Si(111) whose top-layer Si atoms each carry one H, etch step (*Si)GeI3 + HCl(g) → *SiH + GeI3Cl(g) (HCl breaking the last Ge-Si back bond), 1.15 nm² cell
functional: transition-state theory on rev-vdW-DF2//r2SCAN+rVV10
remark: r2SCAN+rVV10 missed its lab check on barriers; a lower path may exist
common logarithm of the reaction frequency per free site in s⁻¹ at 25 °C, gas supplied at 1 Torr: -30.4
common logarithm of the reaction frequency per free site in s⁻¹ at 250 °C, gas supplied at 1 Torr: -16.1
common logarithm of the reaction frequency per free site in s⁻¹ at 600 °C, gas supplied at 1 Torr: -8.3
base-10 logarithm of the forward rate constant in s⁻¹ at 25 °C, with the adsorbed state as the initial state: -24.9
base-10 logarithm of the forward rate constant in s⁻¹ at 250 °C, with the adsorbed state as the initial state: -9.1